Simulation summary

With r²SCAN+U and HSE06, we obtain for BaCo(PO4)2 in R-3 a wavenumber ν̃ of the most intense IR line of 941 cm^-1, a maximum IR mode intensity of 7228 km/mol, a total infrared intensity of 12698 km/mol and a frequency of the highest polar LO mode of 1117 cm^-1. Calculations on SrCa2WN4 in Pmn21 with r²SCAN yield a wavenumber ν̃ of the most intense IR line of 682 cm^-1, a maximum IR mode intensity of 2069 km/mol, a total infrared intensity of 7663 km/mol and a frequency of the highest polar LO mode of 894 cm^-1. With r²SCAN+U and HSE06, we obtain for LiNbO3-type FeO3Sc in R3c, no. 161 a wavenumber ν̃ of the most intense IR line of 415 cm^-1, a maximum IR mode intensity of 1509 km/mol, a total infrared intensity of 5708 km/mol and a frequency of the highest polar LO mode of 713 cm^-1. With r²SCAN, we obtain for double perovskite InO6Sr2Ta a wavenumber ν̃ of the most intense IR line of 581 cm^-1, a maximum IR mode intensity of 1205 km/mol, a total infrared intensity of 9973 km/mol and a frequency of the highest polar LO mode of 726 cm^-1. With r²SCAN, we obtain for monoclinic Bi4O12Ti3 a wavenumber ν̃ of the most intense IR line of 242 cm^-1, a maximum IR mode intensity of 3999 km/mol, a total infrared intensity of 30360 km/mol and a frequency of the highest polar LO mode of 864 cm^-1. With r²SCAN, we obtain for CaO6PdTe in P-31c, no. 163 a wavenumber ν̃ of the most intense IR line of 510 cm^-1, a maximum IR mode intensity of 2926 km/mol, a total infrared intensity of 5300 km/mol and a frequency of the highest polar LO mode of 696 cm^-1. Calculations on Ag2BiScS4 in P2/m with r²SCAN yield a wavenumber ν̃ of the most intense IR line of 157 cm^-1, a maximum IR mode intensity of 1703 km/mol, a total infrared intensity of 5302 km/mol and a frequency of the highest polar LO mode of 296 cm^-1. With r²SCAN, we obtain for CdS2Zn in Pmc2_1, no. 26 a wavenumber ν̃ of the most intense IR line of 243 cm^-1, a maximum IR mode intensity of 345 km/mol, a total infrared intensity of 1096 km/mol and a frequency of the highest polar LO mode of 333 cm^-1. With r²SCAN+rVV10 and r²SCAN, we obtain for SiTe2 in I-42d a wavenumber ν̃ of the most intense IR line of 339 cm^-1, a maximum IR mode intensity of 455 km/mol, a total infrared intensity of 762 km/mol and a frequency of the highest polar LO mode of 387 cm^-1. Calculations on CsLuS2 in P6_3/mmc, no. 194 with r²SCAN+rVV10 and r²SCAN yield a wavenumber ν̃ of the most intense IR line of 180 cm^-1, a maximum IR mode intensity of 1028 km/mol, a total infrared intensity of 1352 km/mol and a frequency of the highest polar LO mode of 297 cm^-1. With r²SCAN, we obtain for double perovskite Ba2ScTaO6 in Fm-3m a wavenumber ν̃ of the most intense IR line of 215 cm^-1, a maximum IR mode intensity of 8792 km/mol, a total infrared intensity of 13227 km/mol and a frequency of the highest polar LO mode of 693 cm^-1. Calculations on alpha-Li2MnS4Sn with r²SCAN and HSE06 yield a wavenumber ν̃ of the most intense IR line of 350 cm^-1, a maximum IR mode intensity of 442 km/mol, a total infrared intensity of 2568 km/mol and a frequency of the highest polar LO mode of 421 cm^-1. Calculations on Ge4Se3S in P-1 with r²SCAN+rVV10 and r²SCAN yield a wavenumber ν̃ of the most intense IR line of 165 cm^-1, a maximum IR mode intensity of 576 km/mol, a total infrared intensity of 2687 km/mol and a frequency of the highest polar LO mode of 294 cm^-1. With r²SCAN and HSE06, we obtain for Na2Cu2Si4O11 in P-1 a wavenumber ν̃ of the most intense IR line of 1025 cm^-1, a maximum IR mode intensity of 2483 km/mol, a total infrared intensity of 12407 km/mol and a frequency of the highest polar LO mode of 1234 cm^-1. With r²SCAN+U and HSE06, we obtain for Ag2FeGaO4 in P-3m1, no. 164 a wavenumber ν̃ of the most intense IR line of 351 cm^-1, a maximum IR mode intensity of 2353 km/mol, a total infrared intensity of 5167 km/mol and a frequency of the highest polar LO mode of 682 cm^-1. With r²SCAN, we obtain for MgP2O6 in C2/c a wavenumber ν̃ of the most intense IR line of 887 cm^-1, a maximum IR mode intensity of 1479 km/mol, a total infrared intensity of 6561 km/mol and a frequency of the highest polar LO mode of 1353 cm^-1. With r²SCAN+rVV10 and r²SCAN, we obtain for F6GaInSn in P3m1, no. 156 a wavenumber ν̃ of the most intense IR line of 484 cm^-1, a maximum IR mode intensity of 626 km/mol, a total infrared intensity of 2766 km/mol and a frequency of the highest polar LO mode of 561 cm^-1. Calculations on GaS in R3m, no. 160 with r²SCAN+rVV10 and r²SCAN yield a wavenumber ν̃ of the most intense IR line of 296 cm^-1, a maximum IR mode intensity of 433 km/mol, a total infrared intensity of 496 km/mol and a frequency of the highest polar LO mode of 366 cm^-1. With r²SCAN+U and HSE06, we obtain for BF5Mn in C2/c, no. 15 a wavenumber ν̃ of the most intense IR line of 1063 cm^-1, a maximum IR mode intensity of 796 km/mol, a total infrared intensity of 2831 km/mol and a frequency of the highest polar LO mode of 1172 cm^-1. Calculations on Pd2S4Sr in P2_1/m, no. 11 with r²SCAN yield a wavenumber ν̃ of the most intense IR line of 467 cm^-1, a maximum IR mode intensity of 166 km/mol, a total infrared intensity of 960 km/mol and a frequency of the highest polar LO mode of 474 cm^-1. Calculations on CaClCuO3Sm in P4/nmm, no. 129 with r²SCAN and HSE06 yield a wavenumber ν̃ of the most intense IR line of 315 cm^-1, a maximum IR mode intensity of 1282 km/mol, a total infrared intensity of 4230 km/mol and a frequency of the highest polar LO mode of 654 cm^-1. With r²SCAN, we obtain for LiNbO2 in R3m, no. 160 a wavenumber ν̃ of the most intense IR line of 448 cm^-1, a maximum IR mode intensity of 1076 km/mol, a total infrared intensity of 2060 km/mol and a frequency of the highest polar LO mode of 729 cm^-1. With r²SCAN, we obtain for Ba6Lu2O18W3 in R-3m, no. 166 a wavenumber ν̃ of the most intense IR line of 261 cm^-1, a maximum IR mode intensity of 7102 km/mol, a total infrared intensity of 31756 km/mol and a frequency of the highest polar LO mode of 852 cm^-1. Calculations on AsAuNa2 in Cmcm, no. 63 with r²SCAN yield a wavenumber ν̃ of the most intense IR line of 168 cm^-1, a maximum IR mode intensity of 190 km/mol, a total infrared intensity of 720 km/mol and a frequency of the highest polar LO mode of 247 cm^-1.